Q: What does HSE give for a Ta interstitial defect in beta-silicon nitride (space group #176) (charge 0, spin 1/2, about S6 symmetry, nucleus: N with 3 Si at 1.75 to 1.76 Å and 1 Ta at 2.44 Å, 2.44 Å from the atom with the most spin, mean of 6 alike)?
A: The isotropic ¹⁴N hfcc is -1.06 MHz, the axial part b of the ¹⁴N hyperfine interaction (A∥ = a<sub>iso</sub> + 2b) is 0.19 MHz, the ¹⁴N NQCC is -1.34 MHz, the asymmetry parameter η is 0.34, the atomic spin population (Voronoi partitioning) is 0.011 electrons and the p contribution to the site's PAW-sphere spin magnetisation is -0.001 electrons.